Simulation summary

Compound; Case; Theory; Remark; Result
missing oxygen atom in a low-density amorphous InGaZnO4 network of 5.53 g/cm³; mean over sites, E_F = E_CBM, vs. ½O2; HISS; "a learned potential made the glass; not checked against measurements; some of its traps are shallow in r2SCAN, and may ionise in a larger cell"; ΔE_f (charge 0) 3.77 eV
CH3C(CH)CHC(CH2)CH3 adsorbed on Ru(0001); -; rev-vdW-DF2; this method missed its lab check; energy of formation from CH4(g) and H2(g) 4.12 eV
CH3C(O)2CC(C)O adsorbate on Mo(110); -; r2SCAN+rVV10//rev-vdW-DF2; "the same calculation in rev-vdW-DF2 missed its lab check; some starts fell apart, so it may be short-lived"; formation energy w.r.t. CH4(g) + H2O(g) + H2(g) 4.28 eV
Ir(cyclo[CH2CHCHCHCHCH])(MeCp) adsorbed on Ir(211); -; rev-vdW-DF2; "this method missed its lab check; a pose with a barely broken bond is lower; some starts fell apart, so it may be short-lived"; E_f [reference phases: Ir(s), CH4(g), H2(g)] 8.20 eV
RhCl(CO) adsorbed on Rh(111) with an I precoverage of 4.0 nm⁻²; 1.01 nm² of surface per periodic cell; r2SCAN+rVV10//rev-vdW-DF2; "the same calculation in rev-vdW-DF2 missed its lab check on clean surfaces; the slab's lower magnetic state isn't used"; "ΔE_form, energy zero set by solid Rh and CH4, H2O, HCl and H2 gases 0.71 eV; coverage-induced change in adsorption energy from the clean surface (positive if weaker) 0.34 eV"